Calculated properties

We ran DFT (r2SCAN) on a neutral Fe vacancy in FeCo10B3 in Fm-3m (Fe-rich) and found that its ΔEf is 1.65 eV.
We ran DFT (r2SCAN) on a neutral Zn vacancy in Ca2LaZn4Si4 in Immm (4j site at (0.5, 0, 0.25), Zn-rich conditions) and found that its ΔEf is 0.99 eV.
We ran DFT (r2SCAN) on a neutral Ba vacancy in benitoite-type BaSi4O9 (Ba-rich chemical potentials) and found that its ΔEf is 11.19 eV.
We ran DFT (r2SCAN) on a neutral P vacancy in MnCoP in Pnma (P-rich chemical potentials) and found that its ΔEf is 3.60 eV.
We ran DFT (r2SCAN) on a neutral Ge vacancy in Pt2Ge3 in Pnma (Ge-rich chemical potential, lattice site 4c, frac. coords. [0.07, 0.25, 0.56]) and found that its ΔEf is 1.63 eV.
When a neutral W vacancy in W in Im-3m (W-rich) is calculated with DFT (r2SCAN), the ΔEf is 3.64 eV. In experiments on W (bcc, Im-3m), the vacancy formation energy is 3.95 eV.
When a neutral O vacancy in monoclinic HfO2 in P21/c (site 4e at 0.05 0.74 0.52, O-rich) is calculated with DFT (r2SCAN), the ΔEf is 6.77 eV.
We ran DFT (r2SCAN) on a neutral Pd vacancy in Pd3B in Pnma (8d site (0.18, 0.07, 0.68), Pd-rich conditions) and found that its ΔEf is 1.51 eV.
We ran DFT (r2SCAN) on a neutral Al vacancy in Ga7AlO12 in P-1 (Al-rich chemical potentials) and found that its ΔEf is 13.39 eV.
We ran DFT (r2SCAN) on a neutral Zr vacancy in ZrCrSi2 in Pbam (8i, frac. coords. 0.17 0.45 0.25, μ_Zr at the Zr-rich limit) and found that its ΔEf is 3.81 eV.
We ran r²SCAN+rVV10 on a neutral H vacancy in C12H8CdN8S2 in P-1 (2i, frac. coords. 0.43 0.51 0.23, μ_H at the H-rich limit) and found that its ΔEf is 2.71 eV.
We ran DFT (r2SCAN) on a neutral Zr vacancy in ZrS in P4/nmm (Zr-rich chemical potentials) and found that its ΔEf is 0.59 eV.
We ran DFT (r2SCAN) on a neutral Zn vacancy in inverse spinel Zn2SnO4 in Imma (Zn-rich chemical potential, lattice site 4c, frac. coords. [0.25, 0.25, 0.25]) and found that its ΔEf is 5.69 eV.
When a neutral Zr vacancy in Zr3O in R-3c (Zr-rich chemical potentials) is calculated with DFT (r2SCAN), the ΔEf is 3.04 eV.
We ran DFT (r2SCAN) on a neutral Sn vacancy in orthorhombic SrSnO3 in Pnma (Sn-rich chemical potentials) and found that its ΔEf is 10.75 eV.
When a neutral Zn vacancy in Mg3ZnSe4 in P-43m (Zn-rich chemical potentials) is calculated with r²SCAN+rVV10, the ΔEf is 4.48 eV.
We ran DFT (r2SCAN) on a neutral Al vacancy in 211 MAX phase Zr2AlC (Al-rich chemical potentials) and found that its ΔEf is 2.41 eV.
We ran DFT (r2SCAN) on a neutral Si vacancy in linzhiite (FeSi2) (Si-rich chemical potentials) and found that its ΔEf is 1.27 eV.
When a neutral Bi vacancy in Ba2Bi2O7 in Imma (4b site (0, 0, 0.5), under Bi-rich conditions) is calculated with DFT (r2SCAN), the ΔEf is 7.09 eV.
When a neutral Al vacancy in Ga3AlSb4 in P-43m (Al-rich chemical potentials) is calculated with r²SCAN+rVV10, the ΔEf is 2.37 eV.
When a neutral Ta vacancy in δ-TaN in Fm-3m (Ta-rich) is calculated with DFT (r2SCAN) (remark: Another defect let the crystal relax to a form that is 58 meV per atom lower, so the crystal is unstable at 0 K, and these numbers are for the undistorted form), the ΔEf is -1.75 eV.
When a neutral Cr vacancy in KCr(SO4)2 in P-3 (Cr-rich) is calculated with r²SCAN+U, the ΔEf is 10.55 eV.
We ran DFT (r2SCAN) on a neutral Cu vacancy in Cu2MgSiSe4 in Pmn21 (Cu-rich) and found that its ΔEf is 0.18 eV.
When a neutral O vacancy in orthorhombic KH2PO4 (16b site (0.03, 0.39, 0.12), under O-rich conditions) is calculated with DFT (r2SCAN), the ΔEf is 3.76 eV.